crystal & symmetry & case & experiment & theory & result \\
\hline
Cu2CdSiS4 & Pmn21 & -0.75% uniaxial strain along [010] & unstrained Cu2CdSiS4 (orthorhombic, Pmn21): band gap = 2.45 eV & WC & calculated lowest direct band-gap energy E_dir 1.224 eV \\
SrCa5S6 & C2/m & - & - & HSE12+SOC & calculated lowest direct band-gap energy E_dir 4.377 eV; harmonic average of the effective mass of holes over crystal directions 0.513 m0 \\